DFT results

Calculations on a neutral Ge vacancy (3-fold site) in a sheet of Ge2O3 (30-atom cell) with DFT (LDA) yield an EA of 2.89 eV.
With DFT (LDA), we obtain for the point defect Ir_Pt in PtAl₅ (I4/mcm, no. 140) (1 in 4) (remark: doubtful: it includes the strain energy of another functional's geometry) a substitution energy E_sub of -0.09 eV.
Calculations on a neutral Rh-on-Mn antisite in a sheet of RhMn3Te8 (36-atom cell, from the pure elements) with DFT-PBEsol yield an E_form of -0.50 eV.
Calculations on the neutral point defect Va_Cs in Cs₂MgCdBi₂ (P4̄m2, no. 115) (24-atom cell) with DFT-HSE06 yield a calculated maximum gap around the Fermi energy of 0.426 eV and a calculated highest occupied to lowest unoccupied eigenvalue gap of 0.000 eV.
Calculations on the (112̄0) HfZrB₄ surface (P6/mmm, no. 191) (7.9 Å film) with BEEF-vdW yield a work function φ of 4.39 eV.
Calculations on V3WIr4 (Imm2) with DFT-r2SCAN yield an E_form of -0.49 eV/atom.
Calculations on Ni3Sn (P63/mmc) with WC yield a DOS near EF (about ±0.4 eV) of 0.841 states/eV per atom.
With SevenNet-l3i5 (machine-learned potential), we obtain for the (0001) Au₂AgZn₄ surface (R3̄m, no. 166) (13.8 Å film) a surface formation energy of 0.63 J m⁻².